Q: What does PBEsol give for NaTaN2 (space group I-42d)?
A: The shear modulus (VRH average) is 35.48 GPa, the VRH Young's modulus is 90.85 GPa, the second-order elastic constant C11 is 119.2 GPa, the second-order elastic constant C12 is 33.83 GPa, the second-order elastic constant C13 is 55.18 GPa and the second-order elastic constant C33 is 93.58 GPa.

Q: What does SevenNet-l3i5 (machine-learned potential) give for NiCu3Al (space group R3m)?
A: The shear modulus (VRH average) is 49.56 GPa, the VRH Young's modulus is 135.2 GPa, the second-order elastic constant C11 is 247.5 GPa, the second-order elastic constant C12 is 133.8 GPa, the second-order elastic constant C13 is 118.8 GPa and the second-order elastic constant C33 is 249.4 GPa.

Q: What does PET-OMAD-S (machine-learned potential) give for Hf4MoGe3 (space group I4/mcm)?
A: The shear modulus (VRH average) is 60.38 GPa, the VRH Young's modulus is 159.0 GPa, the second-order elastic constant C11 is 262.5 GPa, the second-order elastic constant C12 is 114.6 GPa, the second-order elastic constant C13 is 76.71 GPa and the second-order elastic constant C33 is 244.1 GPa.

Q: What does SevenNet-0 (machine-learned potential) give for Mg2AgAuO4 (space group Cmmm)?
A: The shear modulus (VRH average) is 34.35 GPa, the VRH Young's modulus is 92.58 GPa, the frequency of the highest optical mode at Γ in the computed cell is 575.6 1/cm, the enthalpy of mixing ΔH_mix from the Cmmm end members MgAgO2 and MgAuO2 is 19.97 meV per atom, the νH is 0.348 and the longitudinal wave speed cL in a polycrystal is 4.603 km s⁻¹.